First-principles data

Zr2V3Al (space group P63/mmc), (11-21) surface by r²SCAN → specific surface energy 2.0 J/m2